compound, symmetry, system, expt., method, remark, result
CoPd, P-6m2, under uniaxial strain of -1.2% in the [11-20] direction, "unstrained CoPd (phase not stated): ordered moment = 2 μB (for Co, neutron diffraction)", PBEsol, -, "density of states within about 0.2 eV of the Fermi energy 1.024 states/eV per atom; mean magnitude of the group velocity on the Fermi surface 3.326 10⁵ m/s; spin polarisation of the electronic states near the Fermi level -73.49 %; highest spin magnetic moment among all atomic sites 1.907 Bohr magnetons; strain energy per atom 1.537 meV atom⁻¹; uniaxial stress (+ tensile, − compressive) -3.127 GPa"
AlSb, Cmcm, -, -, PBE+D3(BJ), -, density of states within about 0.2 eV of the Fermi energy 0.341 states/eV per atom; relative energy vs. the sphalerite-type polymorph 109.9 meV atom⁻¹
NbS2Te2W, -, freestanding sheet, -, r2SCAN, -, density of states within about 0.2 eV of the Fermi energy 0.553 states/eV per atom
CoTi, Pm-3m, with the lattice vectors of CoFe, -, PBE, -, density of states within about 0.2 eV of the Fermi energy 1.166 states/eV per atom; mean magnitude of the group velocity on the Fermi surface 3.511 10⁵ m/s; spin polarisation of the electronic states near the Fermi level -1.15 %; highest spin magnetic moment among all atomic sites 0.373 Bohr magnetons
Mo3Nb2W2, R3m, -, -, BLYP, -, density of states within about 0.2 eV of the Fermi energy 0.820 states/eV per atom
Ag2NiSn, Pm, under biaxial strain of +0.75% in the (001) plane, -, r2SCAN, -, density of states within about 0.2 eV of the Fermi energy 0.404 states/eV per atom; strain energy per atom 0.653 meV atom⁻¹; average in-plane stress (tensile positive) 0.809 GPa
NiPt, Pm-3m, -, -, LDA, -, density of states within about 0.2 eV of the Fermi energy 1.729 states/eV per atom
C2TaV, R-3m, "+1% (0001) biaxial strain, out-of-plane dimension fixed", -, optB86b-vdW, -, density of states within about 0.2 eV of the Fermi energy 0.442 states/eV per atom; mean magnitude of the group velocity on the Fermi surface 4.626 10⁵ m/s
double perovskite CuO6Sr2W, -, -, -, WC, doubtful, density of states within about 0.2 eV of the Fermi energy 0.359 states/eV per atom
rock-salt LaSe, -, under an applied pressure of 6 GPa, -, PBE, -, density of states within about 0.2 eV of the Fermi energy 0.576 states/eV per atom; mean magnitude of the group velocity on the Fermi surface 7.027 10⁵ m/s
ordered Hf0.5Zr0.5NiSi2, Pm, under biaxial strain of +3% in the (001) plane, -, PBE, -, density of states within about 0.2 eV of the Fermi energy 0.340 states/eV per atom
ordered Si1.5Ge0.5C, Imm2, -, -, optB88-vdW, -, density of states within about 0.2 eV of the Fermi energy 0.134 states/eV per atom